MACE-MPA-0 (machine-learned potential) predicts that Ni4In3Sn3Sb2 (space group R3m) has a bulk modulus of 73 GPa.

r²SCAN gives ordered CdSnS0.5Te1.5 (space group #99) (remark: doubtful) an extinction coefficient at 589 nm of 2.104.

GGA-PBEsol gives Fe3Pd5 (space group #65) (non-spin-polarized) a density of states within about 0.4 eV of the Fermi level of 2.131 states/eV per atom and an energy relative to the ferromagnetic start of 955.2 meV per Fe atom.

SevenNet-l3i5 (machine-learned potential) predicts that SrZrSb (space group #139) has a shear modulus (Hill average) of 21.32 GPa, a Young's modulus (Hill average) of 54.61 GPa, an elastic constant C11 of 72.13 GPa, an elastic constant C12 of 41.21 GPa, an elastic constant C13 of 26.42 GPa and an elastic constant C33 of 52.07 GPa.

mBEEF predicts that Cd4In2AsPN8 (space group #6) (with the lattice vectors of Zn4In2AsPN8) has a theoretical band gap of 1.22 eV.

HSE gives Ac2HfN2S2 (space group #139) ([001] axis strained uniaxially by +1.5%) a theoretical band gap of 1.97 eV.

r²SCAN gives YRu (space group #221) (uniaxial strain ∥ [111]: -2.25%, transverse dimensions constant) a density of states within about 0.2 eV of the Fermi level of 0.631 states/eV per atom, a mean Fermi velocity of 7.191 10⁵ m/s, an energy relative to the unstrained cell of 5.219 meV/atom and a uniaxial stress, positive in tension of -4.014 GPa.

SevenNet-0 (machine-learned potential) predicts that VNi (space group Pm-3m) has a volume of 11.8 Å³ per atom.

GGA-PBEsol gives Mn2Zr2CSi2 (space group #139) a density of states within about 0.2 eV of the Fermi level of 0.622 states/eV per atom, a spin polarisation near the Fermi level of -16.77 %, a shear modulus (Hill average) of 118.9 GPa, a Young's modulus (Hill average) of 295.8 GPa, an elastic constant C11 of 389.1 GPa and an elastic constant C12 of 137.6 GPa.

r²SCAN gives RaSr2RhO5 (space group #71) (with the lattice vectors of BaSr2RhO5) (remark: doubtful: the average over energy may be far from the value at the Fermi level itself, and can even change the other way) a density of states within about 0.2 eV of the Fermi level of 0.418 states/eV per atom.

SOGGA11 gives Co5Al (space group #189) a net moment of 1.17 μB per atom.

MACE-MPA-0 (machine-learned potential) predicts that CrAg3Se4 (space group #215) has a volume of 32.2 Å³ per atom.

SG4 gives MgCdHgS3 (space group #20) a shear modulus (Hill average) of 16.23 GPa, a Young's modulus (Hill average) of 44.60 GPa, a Poisson's ratio (Hill average) of 0.374, a longitudinal speed of sound in a polycrystal of 4.030 km/s and a transverse speed of sound in a polycrystal of 1.808 km/s.

r²SCAN gives NaAgMnTe2 (space group #8) (external pressure of 1 GPa) a volume of 26.7 Å³ per atom.

mBEEF predicts that MgHf3N4 (space group I4/mmm) has a density of states within about 0.2 eV of the Fermi level of 0.192 states/eV per atom.

HSE predicts that Sn3Ge3Se5Te (space group #99) ((001)-plane biaxial strain: +0.8%) has a theoretical band gap of 0.48 eV.